gaseous AlH(OSiMe3), name: hydrido(trimethylsiloxo)aluminium by ωB97M-V//ωB97X-D3(BJ) => aluminum 3p content of the orbital vacated by vertical electron removal 35 %, aluminum 3s content of the orbital vacated by vertical electron removal 34 %, hydrogen 1s content of the orbital vacated by vertical electron removal 14 %, oxygen 2p content of the orbital vacated by vertical electron removal 8 %, portion of the vertically ionised orbital falling outside the shells occupied in the free atoms 6 %, rms radius of the hole orbital for vertical ionization 1.8 Å
gaseous AlH2, name: aluminium dihydride by ωB97M-V//ωB97X-D3(BJ) => aluminum 3p content of the orbital vacated by vertical electron removal 52 %, aluminum 3s content of the orbital vacated by vertical electron removal 24 %, hydrogen 1s content of the orbital vacated by vertical electron removal 17 %, portion of the vertically ionised orbital falling outside the shells occupied in the free atoms 7 %, rms radius of the hole orbital for vertical ionization 1.7 Å
gaseous Al(NMe3), name: (trimethylamine)aluminium by ωB97M-V//ωB97X-D3(BJ) => aluminum 3p content of the orbital vacated by vertical electron removal 93 %, portion of the vertically ionised orbital falling outside the shells occupied in the free atoms 5 %, rms radius of the hole orbital for vertical ionization 2.2 Å
gaseous AlH(SiMe3), name: hydrido(trimethylsilyl)aluminium by ωB97M-V//ωB97X-D3(BJ) => aluminum 3p content of the orbital vacated by vertical electron removal 56 %, aluminum 3s content of the orbital vacated by vertical electron removal 15 %, silicon 3p content of the orbital vacated by vertical electron removal 10 %, hydrogen 1s content of the orbital vacated by vertical electron removal 5 %, carbon 2p content of the orbital vacated by vertical electron removal 4 %, portion of the vertically ionised orbital falling outside the shells occupied in the free atoms 7 %
gaseous AlH(NEt2), name: (diethylamido)hydridoaluminium by ωB97M-V//ωB97X-D3(BJ) => aluminum 3p content of the orbital vacated by vertical electron removal 44 %, aluminum 3s content of the orbital vacated by vertical electron removal 30 %, hydrogen 1s content of the orbital vacated by vertical electron removal 13 %, portion of the vertically ionised orbital falling outside the shells occupied in the free atoms 6 %, rms radius of the hole orbital for vertical ionization 1.8 Å
gaseous Al(PH3), name: (phosphine)aluminium by ωB97M-V//ωB97X-D3(BJ) => aluminum 3p content of the orbital vacated by vertical electron removal 74 %, hydrogen 1s content of the orbital vacated by vertical electron removal 10 %, phosphorus 3p content of the orbital vacated by vertical electron removal 7 %, portion of the vertically ionised orbital falling outside the shells occupied in the free atoms 10 %, rms radius of the hole orbital for vertical ionization 2.1 Å
gaseous Al(CF3)2, name: bis(trifluoromethyl)aluminium by ωB97M-V//ωB97X-D3(BJ) => aluminum 3p content of the orbital vacated by vertical electron removal 38 %, aluminum 3s content of the orbital vacated by vertical electron removal 32 %, fluorine 2p content of the orbital vacated by vertical electron removal 9 %, carbon 2p content of the orbital vacated by vertical electron removal 8 %, carbon 2s content of the orbital vacated by vertical electron removal 6 %, portion of the vertically ionised orbital falling outside the shells occupied in the free atoms 8 %
gaseous AlH(NEtMe), name: (ethylmethylamido)hydridoaluminium by ωB97M-V//ωB97X-D3(BJ) => aluminum 3p content of the orbital vacated by vertical electron removal 44 %, aluminum 3s content of the orbital vacated by vertical electron removal 30 %, hydrogen 1s content of the orbital vacated by vertical electron removal 13 %, portion of the vertically ionised orbital falling outside the shells occupied in the free atoms 6 %, rms radius of the hole orbital for vertical ionization 1.8 Å
gaseous AlH2(NMe3), name: dihydrido(trimethylamine)aluminium by ωB97M-V//ωB97X-D3(BJ) => aluminum 3p content of the orbital vacated by vertical electron removal 62 %, aluminum 3s content of the orbital vacated by vertical electron removal 19 %, hydrogen 1s content of the orbital vacated by vertical electron removal 10 %, portion of the vertically ionised orbital falling outside the shells occupied in the free atoms 7 %, rms radius of the hole orbital for vertical ionization 1.8 Å
gaseous AlH2(NEtMe2), name: (ethyldimethylamine)dihydridoaluminium by ωB97M-V//ωB97X-D3(BJ) => aluminum 3p content of the orbital vacated by vertical electron removal 61 %, aluminum 3s content of the orbital vacated by vertical electron removal 19 %, hydrogen 1s content of the orbital vacated by vertical electron removal 11 %, portion of the vertically ionised orbital falling outside the shells occupied in the free atoms 6 %, rms radius of the hole orbital for vertical ionization 1.9 Å